First-principles data

Ba3Y2WO9 in P-3m1, holes
functional: r2SCAN+SOC
absolute Seebeck coefficient S(T = 900 K) at doping level N = 1e+18 cm⁻³: 846 uV/K
absolute Seebeck coefficient S(T = 900 K) at doping level N = 1e+19 cm⁻³: 647 uV/K
absolute Seebeck coefficient S(T = 900 K) at doping level N = 1e+20 cm⁻³: 450 uV/K
absolute Seebeck coefficient S(T = 900 K) at doping level N = 1e+21 cm⁻³: 256 uV/K

silver hexafluorotitanate (Ag2TiF6) in No. 162, holes
functional: HSE06+SOC
remark: The holes are so heavy that they may hop rather than move in bands, which the calculation assumes
absolute Seebeck coefficient S(T = 900 K) at doping level N = 1e+18 cm⁻³: 918 uV/K
absolute Seebeck coefficient S(T = 900 K) at doping level N = 1e+19 cm⁻³: 720 uV/K
absolute Seebeck coefficient S(T = 900 K) at doping level N = 1e+20 cm⁻³: 522 uV/K
absolute Seebeck coefficient S(T = 900 K) at doping level N = 1e+21 cm⁻³: 322 uV/K

ScSb3Te6 in No. 166, electron carriers
functional: r2SCAN+SOC
remark: The undoped crystal's own electrons and holes change the coefficient by 10 μV/K or more up to 10¹⁸ per cm³ at 600 K and up to 10¹⁹ at 900 K, and the second set's often at heavier doping and lower temperature too. Those values hang on the gap, and on giving electrons and holes the same relaxation time. r2SCAN usually makes a gap too narrow. HSE06 gives these bands a gap of 0.87 eV
absolute Seebeck coefficient S(T = 900 K) at doping level N = 1e+18 cm⁻³: -96 uV/K
absolute Seebeck coefficient S(T = 900 K) at doping level N = 1e+19 cm⁻³: -326 uV/K
absolute Seebeck coefficient S(T = 900 K) at doping level N = 1e+20 cm⁻³: -279 uV/K
absolute Seebeck coefficient S(T = 900 K) at doping level N = 1e+21 cm⁻³: -114 uV/K

digallium trisulfide (Ga2S3) in No. 109, holes
functional: HSE06+SOC
absolute Seebeck coefficient S(T = 900 K) at doping level N = 1e+18 cm⁻³: 738 uV/K
absolute Seebeck coefficient S(T = 900 K) at doping level N = 1e+19 cm⁻³: 540 uV/K
absolute Seebeck coefficient S(T = 900 K) at doping level N = 1e+20 cm⁻³: 343 uV/K
absolute Seebeck coefficient S(T = 900 K) at doping level N = 1e+21 cm⁻³: 156 uV/K